{"compound": "a-InZnO (In:Zn = 1:3)", "system": "O atom (of a hydroxyl; neighbours In at 2.10 Å (which has 6 O), In at 2.20 Å (5 O), In at 2.32 Å (6 O); H at 0.973 Å; 0.97 Å from the defect) at interstitial H (charge +1; as a hydroxyl; nearest metals Zn at 2.3 Å, In at 2.5 Å, In at 2.5 Å, In at 2.7 Å and In at 2.8 Å), broadened by 1 eV, energy scale aligned to the experimental peak of ZnO", "method": "r2SCAN with half a core hole", "remark": "such values missed their lab check; a learned potential made the glass", "E_onset (O K-edge, σ = 0.25 Mb) [eV]": 533.66, "E_centroid (O K-edge XAS, 528–548 eV) [eV]": 540.07, "O K-edge XANES peak energy (peak 1 of 2) [eV]": 536.2, "E_peak (O K-edge XAS, 2nd of 2 peaks) [eV]": 541.2}
{"compound": "amorphous In-Zn oxide (In:Zn = 5:1)", "system": "O atom (bonded to 3 In and 1 Zn; 3.07 Å from the defect) at an O vacancy holding two H (charge +2; as one H on metal and a hydroxyl; the missing O was bonded to 2 In and 1 Zn; nearest metals Zn at 1.9 Å, In at 2.3 Å, In at 2.5 Å, Zn at 2.7 Å and In at 3.4 Å)", "method": "HSE06 on r2SCAN geometries", "remark": "such values missed their lab check; a learned potential made the glass", "¹⁷O NMR quadrupolar coupling parameter C_Q [MHz]": 4.01}
{"compound": "chlorinated rutile TiO2(110), with 2.6 terminal Cl and 2.6 bridging Cl per nm²", "system": "recoil ejection of TiCl from the surface, whole TiCl group kicked along the outward surface normal, 5 Ti–O bonds to the surface, group's Ti atom 2.21 Å below the topmost atom, 1.15 nm² cell, 0 K", "method": "r2SCAN molecular dynamics", "remark": "not checked against measurements", "estimated outward kinetic energy of the ejected TiCl after a recoil of 23.34 eV [eV]": 0.27}
{"compound": "CH3CH(CH3)NC(C)NCH(CH3)CH3 on Co/Si-terminated CoSi2(110)", "method": "RPBE//rev-vdW-DF2", "remark": "the same calculation in rev-vdW-DF2 missed its lab check", "formation energy E_f with respect to gaseous CH4, NH3 and H2 [eV]": 9.72}